DFT results

Compound  Symmetry  Theory  Second-order elastic constant C11 [GPa]  Second-order elastic constant C12 [GPa]  Second-order elastic constant C13 [GPa]  Second-order elastic constant C33 [GPa]  Second-order elastic constant C44 [GPa]  Second-order elastic constant C66 [GPa]
Hf2Co2Pt2ZnAl  P-4m2  r2SCAN  295  93.0  150  236  97.0  41.9